DFT-LDA predicts that WGeSi (I4mm) (under 12 GPa) has a density of states within about 0.2 eV of the Fermi energy of 0.133 states/eV per atom.

revPBE gives Co$_6$MoTa (P-6m2) (-2.25% (0001) biaxial strain, out-of-plane dimension fixed) a density of states within about 0.2 eV of the Fermi energy of 0.940 states/eV per atom.

r²SCAN+rVV10 predicts that Fe$_2$Th (Fd-3m) (under 12 GPa) has a density of states within about 0.2 eV of the Fermi energy of 1.026 states/eV per atom, a spin polarization around the Fermi energy of -49.99 % and a maximum spin magnetic moment on a single atom of 2.244 μB.

GGA-PBEsol gives Sc2AlP3 (P-6m2) (at 5 GPa) a density of states within about 0.2 eV of the Fermi energy of 0.193 states/eV per atom.

DFT-LDA predicts that NiCoFe (I4mm) has a density of states within about 0.2 eV of the Fermi energy of 1.160 states/eV per atom, an avg. Fermi velocity v$_F$ of 2.614 10⁵ m/s, a spin polarization around the Fermi energy of -64.40 % and a maximum spin magnetic moment on a single atom of 2.423 μB.

DFT-LDA gives TlInSe$_2$ (I4/mcm) (+1.5% (001) biaxial strain, out-of-plane dimension fixed) a density of states within about 0.2 eV of the Fermi energy of 0.255 states/eV per atom, a strain-induced change in total energy of 1.595 meV/atom and a ⟨σ$_∥$⟩ (tension positive) of 0.751 GPa.

PBEsol+SOC gives ordered Sn$_{0.25}$Ge$_{0.75}$ (P3m1) a density of states within about 0.2 eV of the Fermi energy of 0.092 states/eV per atom.

r²SCAN predicts that fluorite-type CuAl$_2$ (-2% (001) biaxial strain) has a density of states within about 0.2 eV of the Fermi energy of 0.267 states/eV per atom, an avg. Fermi velocity v$_F$ of 11.61 10⁵ m/s, a strain-induced change in total energy of 7.407 meV/atom and a ⟨σ$_∥$⟩ (tension positive) of -4.062 GPa.

DFT-LDA predicts that Ni$_2$SiAl (P4/mmm) has a density of states within about 0.2 eV of the Fermi energy of 0.259 states/eV per atom and an avg. Fermi velocity v$_F$ of 7.977 10⁵ m/s.

SCAN gives RuZrSi (P-62m) (+6.75% shear deformation between [1-100] and [11-20]) a density of states within about 0.2 eV of the Fermi energy of 0.412 states/eV per atom.

GGA-PBEsol gives Ga$_3$NPAs (Cm) (+2% (001) biaxial strain, out-of-plane dimension fixed) a density of states within about 0.2 eV of the Fermi energy of 0.015 states/eV per atom, a strain-induced change in total energy of 9.493 meV/atom and a ⟨σ$_∥$⟩ (tension positive) of 4.204 GPa.

DFT-LDA predicts that CrCuNI (R3m) (remark: not the ground state) has a density of states within about 0.2 eV of the Fermi energy of 0.573 states/eV per atom, an avg. Fermi velocity v$_F$ of 2.412 10⁵ m/s, a spin polarization around the Fermi energy of 55.54 % and a maximum spin magnetic moment on a single atom of 2.737 μB.

DFT-LDA gives nickel disilicide (Fm-3m) (+1.8% shear deformation between [001] and [110]) a density of states within about 0.2 eV of the Fermi energy of 0.296 states/eV per atom and an avg. Fermi velocity v$_F$ of 6.646 10⁵ m/s.

GGA-PBEsol predicts that hcp indium metal has a density of states within about 0.2 eV of the Fermi energy of 0.476 states/eV per atom.

GGA-PBEsol predicts that ordered GaP$_{0.5}$Sb$_{0.5}$ (R3m) has a density of states within about 0.2 eV of the Fermi energy of 0.036 states/eV per atom.

WC predicts that TiBiO$_3$ (Pm-3m) has a density of states within about 0.2 eV of the Fermi energy of 0.447 states/eV per atom.

r²SCAN gives Pt4GeSi3 (Pm) (on the lattice of Ni4GeSi3) a density of states within about 0.2 eV of the Fermi energy of 0.199 states/eV per atom.

RPBE predicts that AlRuTaTi (Pmmm) (remark: doubtful: it relaxed to a cell whose proportions differ from the given one's by over 8%) has a density of states within about 0.2 eV of the Fermi energy of 0.866 states/eV per atom and an avg. Fermi velocity v$_F$ of 3.526 10⁵ m/s.

TPSS predicts that gamma-CuTi-type AgTi has a density of states within about 0.2 eV of the Fermi energy of 0.477 states/eV per atom.

r²SCAN gives FeNiO$_3$ (R32) a density of states within about 0.2 eV of the Fermi energy of 0.557 states/eV per atom and a maximum spin magnetic moment on a single atom of 3.343 μB.

r²SCAN gives palladium monoselenide (P4$_2$/mmc) a density of states within about 0.2 eV of the Fermi energy of 0.293 states/eV per atom, an avg. Fermi velocity v$_F$ of 2.343 10⁵ m/s, an isotropic shear modulus μ (Hill approximation) of 13.75 GPa, a polycrystalline Young's modulus (Hill) of 39.23 GPa, an elastic stiffness coefficient c$_{11}$ of 119.4 GPa and an elastic stiffness coefficient c$_{12}$ of 44.24 GPa.

GGA-PBE predicts that VScSi$_2$ (Pmc2$_1$) (uniaxial strain ε = +4.5% along [001]) has a density of states within about 0.2 eV of the Fermi energy of 0.462 states/eV per atom, a strain-induced change in total energy of 11.77 meV/atom and an applied uniaxial stress (σ > 0 for tension) of 5.471 GPa.

GGA-PBEsol gives AlIn$_2$NAs$_2$ (Imm2) (+2.4% shear deformation between [001] and [010]) a density of states within about 0.2 eV of the Fermi energy of 0.094 states/eV per atom, a strain-induced change in total energy of 1.454 meV/atom and a tangential stress of 0.917 GPa.

DFT-LDA gives Y3Ti3Al2C2 (P4mm) (+3% biaxial strain in the (100) plane) a density of states within about 0.2 eV of the Fermi energy of 0.751 states/eV per atom.

AM05 predicts that Al$_5$CuNi (R3m) has a density of states within about 0.2 eV of the Fermi energy of 0.362 states/eV per atom.

GGA-PBE gives NiCoSi$_4$ (R-3m) (uniaxial strain ε = +1.5% along [0001]) a density of states within about 0.2 eV of the Fermi energy of 0.198 states/eV per atom, a strain-induced change in total energy of 2.303 meV/atom and an applied uniaxial stress (σ > 0 for tension) of 3.788 GPa.

GGA-PBEsol gives a sheet of Ni2SeTe a density of states within about 0.2 eV of the Fermi energy of 0.914 states/eV per atom.

DFT-LDA gives beta-AlPt a density of states within about 0.2 eV of the Fermi energy of 0.331 states/eV per atom and an avg. Fermi velocity v$_F$ of 9.432 10⁵ m/s.

WC gives RuPbO$_3$ (Pm-3m) a density of states within about 0.2 eV of the Fermi energy of 0.603 states/eV per atom, a spin polarization around the Fermi energy of -3.19 % and a maximum spin magnetic moment on a single atom of 0.806 μB.

r²SCAN+rVV10 predicts that GaInNAs (P3m1) has a density of states within about 0.2 eV of the Fermi energy of 0.234 states/eV per atom.

GGA-PBEsol predicts that Sn$_2$Cu$_3$Co$_3$ (Pmm2) (uniaxial strain ε = -2.4% along [100]) has a density of states within about 0.2 eV of the Fermi energy of 0.845 states/eV per atom, a spin polarization around the Fermi energy of -37.98 %, a maximum spin magnetic moment on a single atom of 0.940 μB, a strain-induced change in total energy of 4.387 meV/atom and an applied uniaxial stress (σ > 0 for tension) of -4.657 GPa.

AM05 predicts that Sn$_4$Pt (Ccce) has a density of states within about 0.2 eV of the Fermi energy of 0.308 states/eV per atom.